{"compound": "FeSiSm", "space_group": "P4/nmm", "method": "r²SCAN", "volume per atom [A^3/atom]": 19.0}
{"compound": "massicot (plumbous oxide)", "method": "r2SCAN+rVV10", "theoretical VBM–CBM gap [eV]": 2.43, "experiment": "band gap 2.7 eV (β-PbO massicot, orthorhombic)"}
{"compound": "Ga₂O₆Sr₃", "space_group": "P2₁/c", "method": "r²SCAN", "theoretical VBM–CBM gap [eV]": 3.88}
{"compound": "aluminium monotelluride", "space_group": "I4/mmm", "method": "r2SCAN+rVV10", "heat of formation [eV/atom]": -0.26}
{"compound": "FeLaO₆Te", "space_group": "P3̄1c", "method": "HSE06 (on a learned potential's structures, which DFT didn't relax again where its forces were small, with any size correction from that potential's own relaxations, and in HSE06's lattice)", "copper interstitial migration energy along the most favorable pathway (HSE06) [eV]": 0.013}
{"compound": "Ag₇AuPd₄", "space_group": "P1̄", "method": "r2SCAN+rVV10", "elastic shear modulus [GPa]": 43, "elastic modulus (E) [GPa]": 118}
{"compound": "Mg₇Sr₂", "space_group": "R3̄m", "method": "r²SCAN", "mean energy for a set of vacant lattice sites [eV]": 0.98}
{"compound": "karrooite (magnesium dititanate)", "space_group": "Cmcm", "method": "r²SCAN", "STH level depth [eV]": 2.06, "self-trapping energy EST of a hole [eV]": 0.593}